Calculated properties

| compound | space group | case | functional | remark | result |
|---|---|---|---|---|---|
| interstitially incorporated W in amorphous Zr₂Al₂O₇ | - | q = +2, E_F = E_g/2 above the VBM, average of the lowest-energy sites of all cells | r2SCAN+rVV10 on r2SCAN geometries | not checked against measurements; a learned potential made the glass | solution energy (against bulk W) 2.37 eV; solution energy (against a free W atom) -5.98 eV |
| tungsten disilicide | No. 139 | Nb at the Si position (Nb_Si) | optB86b-vdW on r2SCAN geometries | not checked against measurements; may not be converged with the cell's size | solution energy (against bulk Nb and bulk Si) 2.60 eV |